Simulation summary

When a shorted capacitor of polar (Pca21) Hf0.5Zr0.5O2 (001) between W(110) electrodes (8 cation planes thick, ordered alloy, bcc W strained to fit the film, abrupt single-domain model, polarization counted from cubic fluorite, with La in place of all the outermost cations and 1/2 O removed for each outermost cation at its top interface, polarized away from the top interface) is calculated with PBEsol on r2SCAN+rVV10 geometries (remark: not checked against measurements), the shift of the top interface's electron barrier from the stoichiometric interface's is 0.60 eV. When a shorted FeCAP made of (001)-oriented Pca21 Hf0.5Zr0.5O2 and (111)-oriented, titanium-terminated TiN electrodes (cation-ordered alloy, 8 cation planes thick, rocksalt TiN coherently strained to the film, sharp interfaces, no domain walls, P with respect to cubic fluorite, oxygen excess of 1/6 per outermost cation at the upper interface, P away from that interface) is calculated with PBEsol on r2SCAN+rVV10 geometries (remark: not checked against measurements; the film became distorted at an interface; the reference film became distorted at an interface), the shift of the top interface's electron barrier from the stoichiometric interface's is -0.05 eV.